Computed values

1. Ba4Au2Zn (Cm): DFT (r2SCAN) ρλ product along the least favorable axis 49.5 ×10⁻¹⁶ Ω m², transport spin polarization Pt -13 %
2. Nb2V4Zn3C3 (C2/c): DFT (r2SCAN) ρλ product along the least favorable axis 35.9 ×10⁻¹⁶ Ω m²
3. monoclinic Cu3Ga4 (C2/m, monoclinic): DFT (r2SCAN) ρλ product along the least favorable axis 11.7 ×10⁻¹⁶ Ω m²
4. triclinic BaBi3Sb (P-1, triclinic): r²SCAN+rVV10 ρλ product along the least favorable axis 61.8 ×10⁻¹⁶ Ω m²
5. PdPtAu4 (Amm2): DFT (r2SCAN) ρλ product along the least favorable axis 13.2 ×10⁻¹⁶ Ω m²
6. tetragonal VFeZn2 (I4/mmm, tetragonal): DFT (r2SCAN) ρλ product along the least favorable axis 20.5 ×10⁻¹⁶ Ω m², transport spin polarization Pt 13 %
7. tetragonal La12Ru3In2 (I4/mmm, tetragonal): DFT (r2SCAN) ρλ product along the least favorable axis 32.5 ×10⁻¹⁶ Ω m²
8. orthorhombic ScIrPtZn (Pmmm, orthorhombic): DFT (r2SCAN) ρλ product along the least favorable axis 26.1 ×10⁻¹⁶ Ω m²